DFT results

Q: What does HISS give for the (100) surface of ScNb2Si2 (P4/mbm) (17.1 Å film) (remark: doubtful: it includes the strain energy of another functional's geometry)?
A: The surface energy is 2.90 J/m².

Task: estimate the DFT (PBEsol) result for the (110) surface of VNi2Al (Fm-3m) (4.1 Å film).
Answer: surface energy 2.09 J/m²

Task: estimate the DFT (PBEsol) result for the RuSeTe (001) surface (P21/c) (film thickness 12.3 Å) (remark: doubtful: this method may have relaxed the cell to another structure than the given one).
Answer: surface energy 0.86 J/m²

Task: estimate the PET-OMAD-S (machine-learned potential) result for the (100) surface of Ca4Sb2N (I4/mmm) (11.8 Å film).
Answer: surface energy 0.71 J/m²

Q: What does DFT (PBEsol) give for the Ga3NPAs (100) surface (Imm2) (film thickness 5.5 Å)?
A: The surface energy is 0.85 J/m².

Task: estimate the DFT (PBEsol) result for the LiBa2AgP2 (11-20) surface (P-6m2) (film thickness 6.7 Å).
Answer: surface energy 0.84 J/m²

Task: estimate the r2SCAN meta-GGA result for the Cu7In6 (10-11) surface (R-3m) (film thickness 13.3 Å).
Answer: surface energy 0.68 J/m²

Q: What does HSE06 hybrid DFT give for the Lu2O2Se (11-20) surface (P-3m1) (film thickness 3.7 Å)?
A: The surface energy is 1.02 J/m².